First-principles data

With r²SCAN, we obtain for Cu2Ga2O5 (P-1) a crystal density of 6.12 g/cm³, a signed distance to the hull of all other phases (positive above) of 34 meV atom⁻¹ and an E_coh per atom of 4.54 eV per atom. With r2SCAN+rVV10, we obtain for Sc2SbTe5 (C2/m) a ΔHf of -0.90 eV per atom. With r²SCAN, we obtain for a (0001)-oriented W2O3 surface (R-3c) a workfunction of 4.48 eV. Calculations on Li4HgS3 (Amm2) with HSEsol yield a computed Eg^dir of 3.70 eV, a crystal density of 3.70 g/cm³ and a signed distance to the hull of all other phases (positive above) of 27 meV atom⁻¹.